DFT results

DD-PBE0 on HSE06 geometries gives the Ga(Al)–V(N) complex in AlN (charge +2, spin 1/2, about Cs symmetry, nucleus: Al with 4 N at 1.87 to 1.91 Å, 3.02 Å from the atom with the most spin, mean of 2 alike) (remark: the sign means little, as η is near 1) a ²⁷Al nuclear quadrupole coupling constant (NQCC) of 2.66 MHz.
r2SCAN on HSE06 geometries predicts that the Mg(Al)–Cu(i) complex in alpha-Al2O3 (charge +1, spin 1/2, about C1 symmetry, nucleus: Al with 6 O at 1.82 to 1.98 Å and 1 Cu at 2.26 Å, 2.26 Å from the atom with the most spin) has a ²⁷Al nuclear quadrupole coupling constant (NQCC) of -2.02 MHz and a site spin magnetisation (Voronoi-cell integration) of -0.003 electrons.
PBEsol on HSE06 geometries predicts that the Al(In)–N(O) complex in bixbyite In2O3 (charge 0, spin 1/2, on the In site with 6 O at a mean 2.18 Å, about C1 symmetry, nucleus: Al with 5 O at 1.96 to 2.02 Å and 1 N at 2.01 Å, part of the defect, 2.01 Å from the atom with the most spin) has a ²⁷Al nuclear quadrupole coupling constant (NQCC) of -5.82 MHz and a site spin magnetisation (Voronoi-cell integration) of -0.005 electrons.
r2SCAN on HSE06 geometries predicts that the Al(Zr)–Ta(Zr) complex in monoclinic ZrO2 in P2_1/c (charge -1, spin 1/2, about C1 symmetry, nucleus: Al with 6 O at 1.86 to 2.12 Å, part of the defect, 3.77 Å from the atom with the most spin) has a ²⁷Al nuclear quadrupole coupling constant (NQCC) of -3.05 MHz and a site spin magnetisation (Voronoi-cell integration) of 0.000 electrons.
r2SCAN on HSE06 geometries gives Al on Ga's site next to Li on Ga's site in β-Ga2O3 in C2/m (charge +1, spin 3/2, on the Ga site with 4 O at a mean 1.84 Å and the Ga site with 6 O at a mean 2.00 Å, about C1 symmetry, nucleus: Al with 6 O at 1.87 to 2.02 Å, part of the defect, 1.94 Å from the atom with the most spin) (remark: the ground state is unsure; the sign means little, as η is near 1) a ²⁷Al nuclear quadrupole coupling constant (NQCC) of 3.01 MHz.
DD-PBE0 on HSE06 geometries gives the Al(Ga)–Ca(Ga) complex in GaN (charge 0, spin 1/2, about C1 symmetry, nucleus: Al with 4 N at 1.84 to 1.91 Å, part of the defect, 5.34 Å from the atom with the most spin) a ²⁷Al nuclear quadrupole coupling constant (NQCC) of -3.79 MHz and a site spin magnetisation (Voronoi-cell integration) of 0.000 electrons.
r2SCAN on HSE06 geometries predicts that the Al(Si)–Sn(Si) complex in alpha-quartz SiO2 in P3_221 (charge +1, spin 1, about C1 symmetry, nucleus: Al with 4 O at 1.67 to 1.81 Å, part of the defect, 1.81 Å from the atom with the most spin) (remark: HSE06, which gave the structure, may spread the hole too far) has a ²⁷Al nuclear quadrupole coupling constant (NQCC) of -13.8 MHz and a site spin magnetisation (Voronoi-cell integration) of -0.021 electrons.
DD-PBE0 on HSE06 geometries gives the Al(Hf)–N(O) complex in ordered Hf0.5Zr0.5O2 in Pc (polar orthorhombic phase, Hf and Zr in alternate (001) planes, charge -1, spin 1/2, on the O site with 2 Hf and 1 Zr at a mean 2.11 Å, about C1 symmetry, nucleus: Al with 5 O at 1.91 to 2.06 Å and 1 N at 1.97 Å, part of the defect, 1.97 Å from the atom with the most spin) (remark: this charge is never the stable one) a ²⁷Al nuclear quadrupole coupling constant (NQCC) of -5.93 MHz and a site spin magnetisation (Voronoi-cell integration) of -0.003 electrons.
r2SCAN on HSE06 geometries gives the Al(La)–Y(La) complex in hexagonal La2O3 in P-3m1 (charge -1, spin 1/2, about Cs symmetry, nucleus: Al with 4 O at 1.78 to 1.82 Å, 1 Y at 3.19 Å and 2 La at 3.24 Å, part of the defect, 3.19 Å from the atom with the most spin) a ²⁷Al nuclear quadrupole coupling constant (NQCC) of 8.47 MHz and a site spin magnetisation (Voronoi-cell integration) of 0.004 electrons.